Calculations on Cu3ZnFe4O12 in Im-3 with HSE06 yield a sizes of the largest moments within atomic spheres (Fe) of 3.87 μB. Calculations on MnFeN2 in R3m with r2SCAN yield a unscreened plasma energy of free electrons of 2.75 eV, a lowest plasmon of 20.34 eV, a sunlight absorbed by an opaque piece of 51 %, a daylight through a 10 nm film of 32 % and a mean interband ε2 from 800 to 2500 nm of 26. With r2SCAN+U, we obtain for K₂VBr₂F₄ in Fmmm a Curie Weiss temperature of -0.28 K. Calculations on OsBr₂Cl₆ in P2₁/c with r2SCAN+rVV10 shifted to the HSE06 gap yield a refractive index at 589 nm (along b) of 2.41, a refractive index at 589 nm (nearly perpendicular to the bc plane) of 2.34 and a refractive index at 589 nm (at 8° from c) of 2.76. Calculations on La₂Au₄SnSb in P-3m1 with r2SCAN yield a volume of 24.2 Å³ per atom. With r2SCAN, we obtain for MnFe₄B₂P in I4/mcm an absorption of a small sphere in water (400 to 700 nm) of 16 μm²/μm³ and an absorption of a small sphere in water (700 to 1350 nm) of 5.2 μm²/μm³. With r2SCAN, we obtain for Y₂FeAgC in P4/mmm a reflectance (450 nm) of 44 %, a reflectance (550 nm) of 45 %, a reflectance (633 nm) of 44 % and a reflectance (650 nm) of 43 %. Calculations on Co6NiAs4 in P-6m2 with r2SCAN yield a field gradient Vzz (Ni) of 4.53 ×10²¹ V/m², a field gradient's asymmetry (Ni) of 0.00, a quadrupole coupling size (Ni) of 17.7 MHz and a highest NQR line (Ni) of 8.87 MHz. Calculations on TaNiAu in Imm2 with r2SCAN yield a states at the Fermi level of 0.52 per eV per atom. With r2SCAN+rVV10, we obtain for N₂O (laughing gas) in Pnma a hole mass (along c) of 2.1 m_e and a hole mass (along b) of 6.6 m_e. Calculations on RbAgSrCl₄ in P2₁/m with r2SCAN+rVV10 yield a distance to the next valence band of 0.02 eV. With r2SCAN, we obtain for UMnAsN in P4/nmm a plasma frequency of 0.73 eV, a rms Fermi velocity of 0.93 ×10⁵ m/s, a resistivity times mean free path of 100 ×10⁻¹⁶ Ω m², a lowest plasma frequency of 0.15 eV, a highest plasma frequency of 0.89 eV and a resistivity times mean free path along best axis of 68.4 ×10⁻¹⁶ Ω m².